DFT results

DFT-r2SCAN predicts that the Σ3 (112)[1-10] symmetric tilt grain boundary in fluorite NiSi2 (remark: not checked against measurements) has a W_sep (work of separation) of 2.19 J m⁻².